{"formula": "alpha-dicobalt silicide(001) surface", "case": "3.5 Å film", "xc": "PBEsol", "work function [eV]": 4.53}
{"formula": "α-germanium(II) selenide", "case": "two-dimensional (2D) nanosheet, 2 layers", "xc": "LDA", "remark": "doubtful", "cleavage energy [J/m2]": 0.42}